First-principles data

V2O5, nanosheet, uniaxial Δa/a0 = +1.5%, with a the shortest lattice vector by PBE → transverse strain in the plane -1.117 %
As2Se3, nanosheet, uniaxial Δa/a0 = +2.4%, with a the shortest lattice vector by LDA → transverse strain in the plane -1.115 %
NbWS4, nanosheet, uniaxially strained in-plane by +2%, normal to a shortest lattice vector by PBEsol → transverse strain in the plane -0.499 %
MoO3, nanosheet, uniaxially strained in-plane by -0.5%, normal to a shortest lattice vector by PBE → transverse strain in the plane 0.068 %
TaNbSe2S2I4, nanosheet, uniaxially strained in-plane by +0.75%, normal to a shortest lattice vector by PBEsol → transverse strain in the plane -0.141 %
ordered Bi2Se0.5Te2.5, nanosheet, uniaxial Δa/a0 = +2%, with a the shortest lattice vector by PBE → transverse strain in the plane -0.521 %
VNbS4, sheet, -1% uniaxial strain along a shortest lattice vector by PBE → transverse strain in the plane 0.334 %
TiSnSSe3, nanosheet, uniaxial Δa/a0 = +2%, with a the shortest lattice vector by PBE → transverse strain in the plane -0.524 %
CuSnO2, sheet, -1% uniaxial strain along a shortest lattice vector by PBEsol (remark: doubtful) → transverse strain in the plane 0.516 %
TiSSe, nanosheet, uniaxially strained in-plane by +1.2%, normal to a shortest lattice vector by r2SCAN → transverse strain in the plane -0.236 %
ZrSnSe2Te2, nanosheet, uniaxial Δa/a0 = +2.4%, with a the shortest lattice vector by PBEsol → transverse strain in the plane -0.772 %
AlSe, nanosheet, uniaxial Δa/a0 = -0.75%, with a the shortest lattice vector by r2SCAN → transverse strain in the plane 0.063 %